First-principles data

[DFT-PBE] SrNbO2Te (P4/mmm) (remark: doubtful: it includes the strain energy of another functional's geometry): enthalpy of formation = -1.68 eV/atom
[PET-OMat-S (machine-learned potential)] Al2AsSb (Pmn21): enthalpy of formation = -0.29 eV/atom
[rev-vdW-DF2] Ge2InBiTe5 (P-3m1): enthalpy of formation = -0.16 eV/atom
[optB88-vdW] ZnB4Sn (Pmmm): enthalpy of formation = 0.50 eV/atom
[PET-OMat-S (machine-learned potential)] ruthenium cobalt nickel silicide (RuCo2NiSi8) (P2/m): enthalpy of formation = -0.39 eV/atom
[PBE+D3(BJ)] Sb4O3S3 (C2): enthalpy of formation = -0.74 eV/atom
[PET-OMat-S (machine-learned potential)] TaGeSi (I4mm): enthalpy of formation = -0.26 eV/atom
[DFT-PBE] intermetallic LiTmNi (P-62m): enthalpy of formation = -0.22 eV/atom
[MACE-MPA-0 (machine-learned potential)] Zr2Ni2Ge3Si (Pm): enthalpy of formation = -0.50 eV/atom
[MACE-MPA-0 (machine-learned potential)] PbSi2C2Sn (P3m1): enthalpy of formation = 0.51 eV/atom
[DFT (LDA)] cobalt silicide (CoSi) (P6_3/mmc), B4-type starting model: enthalpy of formation = 0.10 eV/atom [expt.: CoSi (P213): formation enthalpy -100 kJ/mol, or -0.52 eV/atom (298 K)]
[DFT-r2SCAN] SnGeTe4 (Cmc2_1): enthalpy of formation = -0.06 eV/atom
[AM05] Ga2SeS, two-dimensional structure: enthalpy of formation = -0.62 eV/atom
[rSCAN] silver sulfide (Ag8S) (F-43m) (remark: doubtful: it includes the strain energy of another functional's geometry): enthalpy of formation = 0.26 eV/atom
[DFT-r2SCAN] SnZnSe2 (P-6m2) (remark: doubtful: it includes the strain energy of another functional's geometry): enthalpy of formation = -0.46 eV/atom
[SevenNet-l3i5 (machine-learned potential)] Mg2SnPF3 (P4/mmm): enthalpy of formation = -1.88 eV/atom
[rev-vdW-DF2] HgZnS2 (P-3m1): enthalpy of formation = -0.37 eV/atom
[DFT-PBE] Sn3Ge3Si2 (P3m1): enthalpy of formation = 0.14 eV/atom
[DFT-r2SCAN] GeTi3O8 (Pmmm): enthalpy of formation = -2.98 eV/atom
[DFT (LDA)] RuRhAl2 (P4/mmm): enthalpy of formation = -0.92 eV/atom
[DFT-PBEsol] VNb2CN2 (C2): enthalpy of formation = -0.97 eV/atom
[DFT (LDA)] lanthanum lead bromide (La5Pb3Br) (P6_3/mcm) (remark: doubtful: it includes the strain energy of another functional's geometry): enthalpy of formation = -1.00 eV/atom
[DFT-r2SCAN] niobium platinum selenide (NbPtSe4) (C2/m) (remark: doubtful: it includes the strain energy of another functional's geometry): enthalpy of formation = -0.54 eV/atom
[DFT-r2SCAN] magnesium zinc oxide (MgZnO2) (P3m1): enthalpy of formation = -2.25 eV/atom